Computed values

Calculations on gaseous W(PF3)2 (name: bis(trifluorophosphine)tungsten) with binary-encounter-Bethe (BEB) theory on Hartree-Fock orbitals with an ωB97M-V threshold (remark: not checked against measurements; Hartree-Fock's electronic state may differ from DFT's) yield a total ionisation cross section σ_ion for 8 eV electrons of 0.0407 Å², a total ionisation cross section σ_ion for 10 eV electrons of 0.618 Å², a total ionisation cross section σ_ion for 12 eV electrons of 1.60 Å², a total ionisation cross section σ_ion for 15 eV electrons of 2.92 Å², a total ionisation cross section σ_ion for 20 eV electrons of 5.05 Å² and a total ionisation cross section σ_ion for 30 eV electrons of 9.56 Å².